antigorite m = 17 (Mg48Si34O85(OH)62): calculated and measured properties

### Formation energy
| source | value | notes |
|---|---|---|
| expt. | -70905 kJ/mol, or -2.5254 eV/atom | formation enthalpy, antigorite, 298 K, natural sample B, slight iron content, drop solution calorimetry |
| expt. | -71425 kJ/mol, or -2.5439 eV/atom | formation enthalpy, antigorite, 298.15 K |
| RPBE | -2.119 eV/atom | calculated |
| r2SCAN | -2.456 eV/atom | calculated |
| LDA | -2.575 eV/atom | calculated |
| r²SCANh | -2.478 eV/atom | calculated |
| HSE06 | -2.363 eV/atom | calculated |
| r²SCAN+rVV10 | -2.492 eV/atom | calculated |
| r²SCAN0 | -2.507 eV/atom | calculated |
| B3LYP | -2.467 eV/atom | calculated |
| BLYP | -2.341 eV/atom | calculated |
| PBE0 | -2.37 eV/atom | calculated |
| r²SCAN+D4 | -2.488 eV/atom | calculated |
| revPBE | -2.126 eV/atom | calculated |
| r²SCAN+D3 | -2.485 eV/atom | calculated |
| PBE | -2.258 eV/atom | calculated |